DFT results

polar orthorhombic (Pca21) Hf0.5Zr0.5O2 with Nb on 6.25% of the cation sites and N on 3.12% of the anion sites, stress-free, one quasi-random Hf15Zr15Nb2O62N2 cell by PBEsol (remark: not checked against measurements) → lattice parameter a 5.241 angstrom, unit-cell parameter b 5.024 angstrom, c-axis length 5.054 angstrom
O vacancy near the amorphous SiO2/amorphous InGaZnO4 interface (model 2), d = 1.3 Å from interface 2 into a-InGaZnO4, first shell 2 In / 1 Zn by HSE06 (remark: one site in one model; one charge is only metastable; the glass itself may hold the carrier; a lower structure may be missing; this method missed its lab check; includes rebonding) → ΔQ (+2/0) 21.1 amu^½ Å
asymmetric 26.5° grain boundary (7 -12 4)/(-13 -6 2) (Σ19) in fcc Cu by RPBE (remark: not checked against measurements; may depend on the cell's size) → grain boundary energy 0.82 J m-2
TiO2:Ca,H (rutile, 1 Ca_Ti + 2 H_i in 8 f.u.), lowest-energy config. found, stress = 0, SG Cm, ideal rutile axes, a ≤ b by PBEsol on r2SCAN+rVV10 geometries (remark: not checked against measurements) → site-averaged aa component of the O Born effective charge tensor -2.67 e, mean Born charge of oxygen in the b direction -2.86 e, mean Born effective charge Z*cc of O -3.00 e, site-averaged aa component of the H Born effective charge tensor 0.82 e, mean Born charge of hydrogen in the b direction 0.52 e, mean Born effective charge Z*cc of H 0.33 e